DFT results

When Ba3SiSe3SO (Cm) is calculated with HSE06 (remark: doubtful: it includes the strain energy of another functional's geometry), the E_mix (ref. Ba3SiS4O and Ba3SiSe4O, both R3m) is -3.780 meV/atom.